1. amorphous SiO2 with 4.1 OH per nm², band of the antisymmetric deformation of CH3 bonded to Si (4 modes per cell) at the reacting site after the step O-H* + SiMe3(NEt2) → O-SiMe2(NEt2)* + CH4, 1.5 nm² cell: rev-vdW-DF2 (remark: not checked against measurements; one small patch, and a learned potential made the glass; the product may have lower forms) infrared intensity (per cell, field normal to the surface) 6.5 km/mol
2. HfO$_2$($\bar{1}$11) (monoclinic, hydroxylated, terminal OH 2.3/nm², bridging OH 2.3/nm²), band of the Hf-O stretch of OH bonded to two Hf (mixed with the bend of OH bonded to two Hf; the higher in wavenumber of 2 such; one mode per cell) at the reacting site before the step O-HfCl3* + H2O → O-HfCl2(OH)* + HCl (earlier: HfCl4 binds at O-H and loses Cl as HCl), cell covering 1.3 square nanometres: DFT (PBEsol) (remark: not checked against measurements; less sure, as it couples to atoms that were held) infrared intensity (per cell, field normal to the surface) 0.4 km/mol